crystal  space group  case  method  remark  result
m-HfO2  -  hydrogen–nitrogen complex (H(i)–N(i)), charge 0, C1 symmetry, atom: the defect's N, with 1 H, 1 O and 3 Hf as neighbours  DFT (r2SCAN)  -  single-atom (Einstein) wavenumber (stiffest axis, with all other atoms held) 996 cm-1; single-atom (Einstein) wavenumber (middle axis, with all other atoms held) 688 cm-1; single-atom (Einstein) wavenumber (softest axis, with all other atoms held) 538 cm-1
4H-SiC  P63mc, #186  fluorine–vacancy complex (FC–VC), 4H polytype, charge +3, C1 symmetry, atom: the defect's F, with 2 Si as neighbours  PBEsol at r2SCAN's lattice  -  single-atom (Einstein) wavenumber (stiffest axis, with all other atoms held) 281 cm-1
beta-Si3N4  P63/m  interstitial Si, charge +3, Cs symmetry, atom: the defect's Si, with 3 N and 1 Si as neighbours  DFT (r2SCAN)  further local modes may be missing  single-atom (Einstein) wavenumber (stiffest axis, with all other atoms held) 488 cm-1; single-atom (Einstein) wavenumber (middle axis, with all other atoms held) 419 cm-1; single-atom (Einstein) wavenumber (softest axis, with all other atoms held) 310 cm-1
diamond cubic Si  Fd-3m  Au on Si's site next to N on Si's site, charge -1, Cs symmetry, atom: the defect's N, with 3 Si as neighbours  DFT (r2SCAN)  -  single-atom (Einstein) wavenumber (stiffest axis, with all other atoms held) 596 cm-1; single-atom (Einstein) wavenumber (middle axis, with all other atoms held) 593 cm-1; single-atom (Einstein) wavenumber (softest axis, with all other atoms held) 327 cm-1
low quartz (SiO2)  -  boron–sodium complex (B(Si)–Na(i)), charge 0, C1 symmetry, atom: the defect's B, with 4 O as neighbours  DFT (r2SCAN)  -  single-atom (Einstein) wavenumber (stiffest axis, with all other atoms held) 942 cm-1; single-atom (Einstein) wavenumber (middle axis, with all other atoms held) 824 cm-1; single-atom (Einstein) wavenumber (softest axis, with all other atoms held) 743 cm-1
wurtzite GaN  P63mc  vacancy of Ga next to interstitial H, charge -2, Cs symmetry, atom: the defect's H, with 1 N as neighbours  DFT (r2SCAN)  -  single-atom (Einstein) wavenumber (stiffest axis, with all other atoms held) 3131 cm-1; single-atom (Einstein) wavenumber (middle axis, with all other atoms held) 1008 cm-1; single-atom (Einstein) wavenumber (softest axis, with all other atoms held) 993 cm-1
corundum (Al2O3)  -  hydrogen interstitial (H(i)), charge +1, C1 symmetry, atom: the defect's H, with 1 O as neighbours  DFT (r2SCAN)  -  single-atom (Einstein) wavenumber (stiffest axis, with all other atoms held) 3038 cm-1; single-atom (Einstein) wavenumber (middle axis, with all other atoms held) 1267 cm-1; single-atom (Einstein) wavenumber (softest axis, with all other atoms held) 877 cm-1